Crystal; Space group; System; Functional; Remark; Result
Sr2Ti3O8; C2/m, No. 12; -; DFT-HSE06; -; mean distance between the titanium site and the 6 closest atoms 1.975 Å
Sc4ZrAg; P4/mmm; -; DFT-HSE06; -; average volume per atom 23.5 Å^3/atom
Cd2Pb3S3Se2; Imm2, No. 44; -; DFT-r2SCAN; -; "density 5.574 g/cm3; average nearest-neighbour interatomic distance 2.704 Å; lattice constant a 4.349 Å; cell length b 4.594 Å; unit-cell parameter c 32.81 Å; mean distance between the lead site and the 4 closest atoms 2.879 Å"
Mg3PtAg2; P4/mmm; -; DFT-r2SCAN; -; ΔHf -0.45 eV/atom
Ti2AlN; P63/mmc; +1.5% biaxial strain in the (11-20) plane; BLYP; -; D(E) averaged from about 0.2 eV below to about 0.2 eV above EF 0.487 states/eV per atom
LaPtPdIn2; P4/nmm, No. 129; under +0.75% shear between [110] and [001]; DFT-PBEsol; -; "E(ε) − E(0) 0.119 meV per atom; shear stress τ 0.214 GPa"
AlGa3Sn4S4; Pm, No. 6; -; DFT (LDA); doubtful: it includes the strain energy of another functional's geometry; ΔHf -0.41 eV/atom
L10-ordered MnGa; -; -; PBEsol+DMFT; not the ground state; "largest paramagnetic-state d-shell local moment at long times 2.389 Bohr magnetons; largest instantaneous d-electron local moment 2.862 Bohr magnetons"
Mn2PdNi6; C2/m, No. 12; -; LDA (VWN); -; calculated energy gap 0.00 eV
Ti6W5Al; Immm, No. 71; +1.5% uniaxial strain parallel to [100]; TM; -; D(E) averaged from about 0.4 eV below to about 0.4 eV above EF 1.123 states/eV per atom
Hf3Pt; Cmcm; on the lattice of Hf3Co; DFT-r2SCAN; -; "average nearest-neighbour interatomic distance 2.687 Å; mean distance between the platinum site and the 6 closest atoms 2.695 Å"
Re2MoTe6; C2/m; on the lattice of Ta2MoTe6; DFT (LDA); -; calculated energy gap 0.00 eV